First-principles data

At the MACE-MPA-0 (machine-learned potential) level, Al3CuLu2 (space group No. 8) shows a bulk modulus K of 82 GPa.
At the PBE0-1/3 level, ordered InSi0.5Ge0.5O3 (space group No. 157) shows a bulk modulus K of 129 GPa.
According to PET-MAD-S 1.6 (machine-learned potential), Zn3Ag2CuPd6 (space group No. 2) has a bulk modulus K of 131 GPa.
At the GGA-PBEsol level, AuAgIn2 (space group Pm) (remark: doubtful: it relaxed to a cell whose proportions differ from the given one's by over 8%) shows a bulk modulus K of 81 GPa.
According to PET-OMAD-S (machine-learned potential), Pd6WMg (space group No. 123) has a bulk modulus K of 180 GPa.
According to MACE-MPA-0 (machine-learned potential), In2Cu3Ni (space group No. 164) has a bulk modulus K of 114 GPa.
According to MACE-MPA-0 (machine-learned potential), PtV7 (space group No. 229) has a bulk modulus K of 210 GPa.
At the r²SCAN level, Sn3Ag6AuCu2 (space group No. 12) shows a bulk modulus K of 98 GPa.
According to GGA-PBEsol, ordered SrIrZn0.5Cd1.5 (space group No. 6) has a bulk modulus K of 57 GPa.
At the r²SCAN level, antiperovskite AlY3C shows a bulk modulus K of 84 GPa.
According to PET-OMAD-S (machine-learned potential), Nb6BiSb (space group Pm-3) has a bulk modulus K of 163 GPa.
At the r²SCAN level, AlMoTi2 (space group No. 123) shows a bulk modulus K of 145 GPa.